First-principles data

Formula & Space group & Case & Theory & Remark & Result & expt. \\
\hline
Ba$_2$Ta$_2$Se$_2$OF$_2$ & No. 139 & - & DFT (r2SCAN) & - & formation energy -2.30 eV per atom & - \\
TaTi2MoP4 & Pmm2 & - & DFT (r2SCAN) & - & magnetic moment 0.11 μB per atom & - \\
FeB-type titanium monosilicide & No. 62 & applied [100]–[010] shear of +3.38% & PBEsol+DMFT & - & calculated band gap 0.00 eV & unstrained TiSi (Pnma): band gap 0 eV (metallic, no gap) \\
SnSi5 & Imm2 & - & SCAN+rVV10 & doubtful & electron effective mass 0.26 electron masses & - \\